Computed values

Within PET-MAD-S 1.6 (machine-learned potential), ordered Hg₀.₂₅Cd₀.₇₅Te (R3m) is found to have a volume of 35.3 Å3/atom. Ta2MnFeIr2Al2 (P-4m2) was studied in PBEsol+SOC, where its density of states within about 0.2 eV of the Fermi energy equals 0.234 states/eV per atom, its largest single-site spin moment (m_max) equals 1.182 μB and its largest magnitude of the atomic orbital moment μL equals 0.013 μB.